DFT results

P21/c ZrO2 with 6.25% of the cations replaced by Sr and 12.5% by Ta, no applied stress, one SQS realization with cell contents Zr26Ta4Sr2O64
functional: r2SCAN+rVV10
remark: not checked against measurements
mean optical dielectric constant: 4.91

Hf0.5Zr0.5O2 in the tetragonal P42/nmc phase with 3.12% anion-site C substitution and compensating vacancies on 3.12% of the O sites, no applied stress, one SQS realization with cell contents Hf16Zr16C2O60
functional: r²SCAN
remark: not checked against measurements; the tetragonal cell is distorted, and is tetragonal only on average
mean optical dielectric constant: 5.16

tetragonal HfO2:Ce (P42/nmc, Ce at 12.5% of cations), on a (001) polar-phase template at -2% epitaxial strain, in its own energetically favored orientation, one Hf28Ce4O64 quasirandom configuration
functional: r2SCAN+rVV10
remark: not checked against measurements; the tetragonal cell is distorted, and is tetragonal only on average; the cell is held, and may deform if free
mean optical dielectric constant: 5.01

tetragonal (P42/nmc) Hf0.5Zr0.5O2 with N on 3.12% and F on 3.12% of the anion sites, no applied stress, one SQS realization with cell contents Hf16Zr16O60N2F2
functional: HSE
remark: not checked against measurements; the tetragonal cell is distorted, and is tetragonal only on average
mean optical dielectric constant: 4.57

monoclinic (P21/c) HfO2 with Sc on 6.25% of the cation sites and H on 3.12% of the anion sites, stress-free, one quasi-random Hf30Sc2O62H2 cell
functional: r2SCAN+rVV10
remark: not checked against measurements
mean optical dielectric constant: 4.58

polar orthorhombic (Pca21) Hf0.5Zr0.5O2 with La on 6.25% of the cation sites, Gd on 6.25% of the cation sites and compensating vacancies on 3.12% of the O sites, stress-free, one quasi-random Hf14Zr14La2Gd2O62 cell
functional: r2SCAN+rVV10
remark: not checked against measurements
mean optical dielectric constant: 4.77

polar orthorhombic (Pca21) HfO2 with S on 3.12% of the anion sites, Hf32O62S2 supercell, zero stress
functional: HSE
remark: not checked against measurements
mean optical dielectric constant: 4.60

Hf0.5Zr0.5O2 with the monoclinic P21/c structure, Pr acceptors on 12.5% of the cation sublattice, O-site vacancies (3.12%) providing charge compensation, no applied stress, one SQS realization with cell contents Hf14Zr14Pr4O62
functional: GGA-PBEsol
remark: not checked against measurements
mean optical dielectric constant: 5.02

N,H-codoped polar orthorhombic ZrO2 (Pca2_1) with N on 1.56% and H on 1.56% of the anion sites, Zr32O62NH supercell, zero stress
functional: HSE
remark: not checked against measurements
mean optical dielectric constant: 4.75

polar Pca2₁ HfO2 with cation-site fractions of 6.25% Sc and 6.25% P, no applied stress, one SQS realization with cell contents Hf28Sc2P2O64
functional: r²SCAN
remark: not checked against measurements
mean optical dielectric constant: 4.57

lanthanum and tungsten co-doped tetragonal-phase Hf0.5Zr0.5O2 (P42/nmc), at 6.25% and 3.12% of cation sites, respectively, no applied stress, one SQS realization with cell contents Zr15Hf14La2WO64
functional: r2SCAN+rVV10
remark: not checked against measurements
mean optical dielectric constant: 4.95

tetragonal (P42/nmc) ZrO2 with La on 12.5% of the cation sites and W on 6.25% of the cation sites, stress-free, one quasi-random Zr26La4W2O64 cell
functional: GGA-PBEsol
remark: not checked against measurements; the tetragonal cell is distorted, and is tetragonal only on average; the cell is held, and may deform if free
mean optical dielectric constant: 5.55

monoclinic (P21/c) Hf0.75Zr0.25O2 with Gd on 12.5% of the cation sites and compensating vacancies on 3.12% of the O sites, stress-free, one quasi-random Hf21Zr7Gd4O62 cell
functional: GGA-PBEsol
remark: not checked against measurements
mean optical dielectric constant: 4.92

tetragonal (P42/nmc) HfO2 with La on 12.5% of the cation sites and F on 6.25% of the anion sites, stress-free, one quasi-random Hf28La4O60F4 cell
functional: LDA
remark: not checked against measurements; the tetragonal cell is distorted, and is tetragonal only on average
mean optical dielectric constant: 5.01